Computed values

* LaRh6Si4 (P-6m2): r²SCAN density 8.89 g/cm³, formation energy ΔE_cp relative to the most competing phases -26 meV per atom, cohesive energy 6.05 eV atom⁻¹, N(E_F) 0.31 per eV per atom